Simulation summary

vacancy on the Si site near the interface of SiO2 and relaxed Si0.5Ge0.5 (001), 1.8 Å into the Si0.5Ge0.5 from interface 2, at a site bonded to 1 Ge + 1 O + 2 Si; r²SCAN (remark: one site in one model; the defect moves or rebonds away from this site; includes a wider rearrangement of the stack; not converged with the cell's size; the same calculation in HSE06 missed its lab check); effective correlation energy U_eff at charge state +1 0.21 eV; effective correlation energy U_eff at charge state 0 0.28 eV
In vacancy in the interface region of HfO2 on In-terminated InAs(001), 3.5 Å into the InAs from interface 2, the lower cation-terminated (001) face of InAs against HfO2, at a site bonded to 4 As; HSE06 (remark: one site in one model; a metastable level; not converged with the cell's size; this method missed its lab check; includes rebonding); trap energy E_T − E_v in InAs band-edge reference, vertical transition 0 → -1 0.84 eV; Franck-Condon shift in the final state of the 0 → -1 charge transition 0.65 eV; ΔQ = (Σ m_i ΔR_i²)^½ between charge states 0 and -1 10.6 amu^½ Å
cleavage of the Y–O bond by aqueous F⁻ in the Y(OH)2(H2O)-OY(OH)2(H2O) cluster model of Y2O3, with 3 extra explicit water molecules and 1 M etchant, route where the new group first attaches to the metal; ωB97M-V/SMD//B3LYP-D4 (remark: this method missed its lab check; in ωB97M-V/SMD it lies below a neighboring minimum, so is no barrier from that side; includes the metal's uptake of water; the metal may hold too few waters; forms with a further bridge, which can be much lower, were left out); ΔG_TS2 (Y-O breaking + H transfer, T = 25 °C, relative to the free reactants) -49.6 kJ mol⁻¹
indium(III) arsenide, Ni interstitial, under the most favourable growth conditions for the dopant, Δμ_Ni = -0.21 eV relative to the elemental phase; r2SCAN+rVV10 with HSE06 band edges (remark: a lower state may be missing; the defect may not keep this charge in a larger cell; not checked against measurements); defect formation energy ΔH_D,q (q = +3, E_F = E_V) 2.21 eV
amorphous In-Ga-Zn-O (In:Ga:Zn = 1:2:1), O atom (bonded to 1 In, 2 Ga and 1 Zn; 3.01 Å from the defect) at an O vacancy (charge +2; the missing O was bonded to 1 In, 1 Ga and 1 Zn; nearest metals Ga at 1.9 Å, Zn at 2.1 Å, In at 3.0 Å, In at 3.1 Å and In at 3.4 Å); r²SCAN (remark: such values missed their lab check; a learned potential made the glass; the structure isn't a minimum in HSE06; includes a lasting rearrangement of the glass; the sign means little, as η is near 1); nuclear quadrupole coupling constant C_Q of ¹⁷O -2.77 MHz; η_Q 0.93
A-type lanthana, N replacing O, total magnetization (μB): 2 for q = +3, 1 for q = +2; DD-r2SCAN (remark: one charge is never the lowest (negative U); such values missed their lab check); vertical emission energy for radiative capture of an electron by the defect in charge state +3 2.65 eV; vertical electron photoionization energy of the defect in charge state +2 5.38 eV
amorphous In-Ga mixed oxide with a molar In-to-Ga ratio of 1:2, Ga atom (bonded to 5 O; 3.41 Å from the defect) at an O vacancy holding one H (charge -1; as H on metal; the missing O was bonded to 3 Ga; nearest metals Ga at 1.6 Å, In at 2.2 Å, Ga at 2.3 Å, Ga at 2.9 Å and Ga at 3.4 Å); r²SCAN (remark: such values missed their lab check; a learned potential made the glass; metals trap two of the electrons, and in HSE06 such forms are almost never as stable as charge +1); C_Q(⁷¹Ga) 17.3 MHz; η_Q 0.70
HfO2/SiO2 on Si0.5Ge0.5(001) pseudomorphically strained to Si, O atom (bonded to 2 Si at 1.64 Å with an angle of 163°; 2.4 Å into the amorphous SiO2 from the Si0.5Ge0.5/SiO2 interface at the channel's upper face) in a stack; HSE06 (remark: one small model of the interface; the alloy is an ordered stand-in); ground-state intrinsic atomic orbital (IAO) charge on the oxygen atom -0.91 e